Calculated properties

Sn adatom on a free-standing 1T-TiS2 monolayer with a nearest-neighbour S divacancy across the layer, one vacancy in the top and one in the bottom face, in its most strongly bound position / r2SCAN+rVV10 / distance from the sheet's mid-plane: 2.42 Å / q_Bader(Sn): 0.54 e / nearest-neighbor Sn–S distance: 2.57 Å / nearest-neighbor Sn–Ti distance: 3.04 Å
single W atom on suspended graphene with a one-ring pore (six C atoms removed) and O substituted at its 6 rim sites, at the saddle point for penetration through the sheet / r2SCAN+rVV10 / distance from the sheet's mid-plane: 0.00 Å / q_Bader(W): 0.56 e / nearest-neighbor W–O distance: 2.82 Å / ΔE_def(sheet): 0.03 eV
Sr adatom on free-standing graphene with a 21.8° tilt grain boundary of pentagon-heptagon pairs, at the saddle point for penetration through the sheet / r2SCAN+rVV10 / distance from the sheet's mid-plane: 0.06 Å / q_Bader(Sr): 1.36 e / Hirshfeld magnetic moment of Sr: 0.00 Bohr magnetons / total spin magnetic moment: 0 Bohr magnetons / nearest-neighbor Sr–C distance: 2.04 Å / ΔE_def(sheet): 10.86 eV
one chromium atom on an unsupported 1H-WS2 monolayer with a pair of sulfur vacancies stacked directly above one another in the two faces, where the adatom comes to rest / r2SCAN+rVV10 (remark: this method missed its lab check) / distance from the sheet's mid-plane: 2.18 Å
one Bi adatom on unsupported monolayer graphene bearing a divacancy in the 555-777 configuration, at the saddle point for penetration through the sheet / r2SCAN+rVV10 / distance from the sheet's mid-plane: 0.04 Å / q_Bader(Bi): 1.46 e / Hirshfeld magnetic moment of Bi: 0.00 Bohr magnetons / total spin magnetic moment: 0 Bohr magnetons / nearest-neighbor Bi–C distance: 2.07 Å / ΔE_def(sheet): 10.84 eV
one nickel atom on an unsupported 1H-MoSe2 monolayer with a pair of selenium vacancies stacked directly above one another in the two faces, at the saddle point for penetration through the sheet / r2SCAN+rVV10 (remark: the top is a crossing of two electronic states) / distance from the sheet's mid-plane: 0.47 Å / q_Bader(Ni): -0.51 e / nearest-neighbor Ni–Mo distance: 2.20 Å / ΔE_def(sheet): 2.39 eV
one bismuth atom on an unsupported 1H-NbS2 monolayer with a pair of sulfur vacancies stacked directly above one another in the two faces, where the adatom comes to rest / rev-vdW-DF2 (remark: the same calculation in r2SCAN+rVV10 missed its lab check) / distance from the sheet's mid-plane: 2.44 Å
one scandium atom on free-standing monolayer 1H-TaS2 with one tantalum vacancy, where the adatom comes to rest / rev-vdW-DF2 (remark: the same calculation in r2SCAN+rVV10 missed its lab check) / distance from the sheet's mid-plane: 0.00 Å
Ga single atom on pristine 2D hexagonal bilayer SiO2, free-standing, where the adatom comes to rest / r2SCAN+rVV10 (remark: this method missed its lab check) / distance from the sheet's mid-plane: 3.30 Å
Zr adatom on free-standing graphene with a F-passivated six-atom pore (one ring missing), one F on each of the 6 rim atoms, where the adatom comes to rest / r2SCAN+rVV10 (remark: this method missed its lab check) / distance from the sheet's mid-plane: 1.93 Å
one Rh atom adsorbed on 4% biaxially tensile-strained free-standing monolayer h-BN with a single B vacancy, where the adatom comes to rest / r2SCAN+rVV10 (remark: this method missed its lab check) / distance from the sheet's mid-plane: 0.91 Å
one niobium atom on free-standing monolayer 1H-TaS2 with one tantalum vacancy, where the adatom comes to rest / rev-vdW-DF2 (remark: the same calculation in r2SCAN+rVV10 missed its lab check) / distance from the sheet's mid-plane: 0.00 Å